a-Sn₀.₅₈Zn₀.₂₂Hf₀.₁₄Si₀.₀₆O₁.₇₈ was studied in r2SCAN with HSE06's shift (remark: a learned potential made the glass), where its refractive index n at λ = 633 nm equals 2.016. Within r2SCAN with HSE06's shift, a-B₀.₇Al₀.₃O₁.₅ (remark: a learned potential made the glass) is found to have a calculated Eg (Tauc) of 7.32 eV and a refractive index n at λ = 633 nm of 1.525. amorphous Hf71Al29 oxynitride with 10% N was studied in r2SCAN with HSE06's shift (remark: a learned potential made the glass), where its calculated Eg (Tauc) equals 4.51 eV and its refractive index n at λ = 633 nm equals 2.090. a-In₀.₅Zn₀.₃₈Sn₀.₁₂O₁.₃₇ was studied in r2SCAN+rVV10 (remark: a learned potential made the glass), where its mass density ρm equals 6.470 g/cm³, its Young's modulus equals 109 GPa, its average coordination number of the cations equals 5.13, its average bond length equals 2.094 angstrom and its formation energy per atom equals -1.70 eV/atom.